First-principles data

At the DFT (r2SCAN) level, N on O's site in amorphous In-Ga-Zn oxide (In:Ga:Zn = 1:1:2) (at an O site originally bonded to Ga at 1.90 Å, Zn at 2.08 Å, In at 2.09 Å, Zn at 2.25 Å, Fermi level at the conduction band minimum, against ½N2 and ½O2) (remark: a learned potential made the glass; not checked against measurements, and a related check on crystals missed; a single hole may be bound too weakly; one site in one model) shows a formation energy of the defect in the 0 charge state of 4.42 eV. At the rev-vdW-DF2 level, CHCCHCHCHC_ads on copper (111) (remark: this method missed its lab check) shows a ΔE_form (ref. CH4(g) and H2(g)) of 8.74 eV. At the DFT (r2SCAN) level, amorphous InGaZnO4 with one O atom replaced by Cl (at an O site originally bonded to Ga at 1.90 Å, Zn at 2.13 Å, In at 2.18 Å, In at 2.25 Å, Fermi level at the conduction band minimum, against ½Cl2 and ½O2) (remark: a learned potential made the glass; not checked against measurements; one site in one model; the ion has left its site, so it's more like an interstitial near a neutral vacancy; in a larger cell the conduction band may take its electrons; includes a lasting rearrangement of the glass) shows a formation energy of the defect in the -1 charge state of 2.80 eV. At the r²SCAN+rVV10//rev-vdW-DF2 level, cyclo[CH2CH2CH2CHCHCH] adsorbed on Si-terminated C54-TiSi2(111) (remark: the same calculation in rev-vdW-DF2 missed its lab check) shows a ΔE_form (ref. CH4(g) and H2(g)) of 5.76 eV. According to hybrid DFT (HSE06), one absorbed water molecule (undissociated or split into a hydroxyl pair) in an amorphous oxide with cation ratio In:Ga:Zn = 3:1:1 (at a site beside a void where it rests at charge 0 as two hydroxyls, with O bonded to Ga at 1.89 Å, In at 2.23 Å, and O bonded to Ga at 1.97 Å, In at 2.23 Å, Fermi level at the conduction band minimum, against water vapour) (remark: a learned potential made the glass; not checked against measurements, and a related check on crystals missed; without dispersion; one site in one model) has a formation energy of the defect in the 0 charge state of -0.72 eV. According to r²SCAN+rVV10//rev-vdW-DF2, adsorbed CH2N(CH2)CHCH on the Ni-terminated (100) surface of δ-Ni2Si (axis convention b < a < c) (remark: the same calculation in rev-vdW-DF2 missed its lab check) has an energy of formation from CH4(g), NH3(g) and H2(g) of 5.11 eV. At the optB88-vdW//rev-vdW-DF2 level, C2H5_ads on ruthenium (10-15) (remark: the same calculation in rev-vdW-DF2 missed its lab check) shows a ΔE_form (ref. CH4(g) and H2(g)) of 0.53 eV. According to DD-PBE0, oxygen interstitial (O_i) in amorphous In-Ga oxide with In:Ga = 2:1 (at a site where it rests at charge 0 as a peroxide ion, with O bonded to Ga at 2.07 Å, In at 2.31 Å, In at 2.55 Å, and O bonded to In at 2.14 Å, In at 2.19 Å, Fermi level at the conduction band minimum, against ½O2) (remark: a learned potential made the glass; not checked against measurements, and a related check on crystals missed; a single hole may be bound too weakly; one site in one model) has a formation energy of the defect in the -1 charge state of 0.46 eV.